{"compound": "GaN", "system": "(Al_Ga–Ca_Ga) defect complex, charge 0, spin 1/2, about C1 symmetry, nucleus: N with 4 Ga at 1.92 to 1.96 Å, 2.89 Å from the atom with the most spin", "method": "r2SCAN on HSE06 geometries", "remark": "in a test radical the isotropic part was over 25% off the all-electron value", "isotropic ¹⁴N hfcc [MHz]": 4.88, "¹⁴N dipolar HFCC A_dip (A∥ = A_iso + 2A_dip) [MHz]": 3.84}
{"compound": "AlN", "system": "(Mg_Al–Zn_Al) defect complex, charge +1, spin 3/2, about C1 symmetry, nucleus: N with 2 Al at 1.87 Å, 1 Zn at 2.00 Å and 1 Mg at 2.04 Å, 3.31 Å from the atom with the most spin", "method": "PBEsol on HSE06 geometries", "remark": "the ground state is unsure", "isotropic ¹⁴N hfcc [MHz]": 3.16, "¹⁴N dipolar HFCC A_dip (A∥ = A_iso + 2A_dip) [MHz]": 5.69, "¹⁴N quadrupole coupling constant e²qQ/h [MHz]": 2.98, "net unpaired spin inside the atomic Voronoi polyhedron [electrons]": 0.463}
{"compound": "cubic BN", "system": "(Mg_B–V_N) defect complex, charge +1, spin 1/2, about C3v symmetry, nucleus: N with 4 B at 1.49 to 1.61 Å, 1.49 Å from the atom with the most spin, mean of 6 alike", "method": "DFT-HSE06", "isotropic ¹⁴N hfcc [MHz]": 0.84, "¹⁴N dipolar HFCC A_dip (A∥ = A_iso + 2A_dip) [MHz]": 1.33, "¹⁴N quadrupole coupling constant e²qQ/h [MHz]": -0.82, "η": 0.50, "net unpaired spin inside the atomic Voronoi polyhedron [electrons]": 0.019, "net p-electron spin within the atom's projector augmented-wave sphere [electrons]": 0.012}
{"compound": "beta-Si3N4", "space_group": "P6_3/m", "system": "point defect Pd_Si, charge -2, spin 1, about Cs symmetry, nucleus: N with 2 Si at 1.65 Å and 1 Pd at 2.06 Å, 2.06 Å from the atom with the most spin", "method": "r2SCAN on HSE06 geometries", "remark": "in a test radical the isotropic part was over 25% off the all-electron value", "isotropic ¹⁴N hfcc [MHz]": 23.8, "¹⁴N dipolar HFCC A_dip (A∥ = A_iso + 2A_dip) [MHz]": 4.67}
{"compound": "Si2N2O", "space_group": "Cmc2_1", "system": "(B_Si–B_Si) defect complex, charge -1, spin 1/2, about C1 symmetry, nucleus: N with 2 B at 1.68 to 1.69 Å and 1 Si at 1.79 Å, with the most spin", "method": "r2SCAN on HSE06 geometries", "remark": "in a test radical the isotropic part was over 25% off the all-electron value", "isotropic ¹⁴N hfcc [MHz]": 58.4, "¹⁴N dipolar HFCC A_dip (A∥ = A_iso + 2A_dip) [MHz]": 39.6}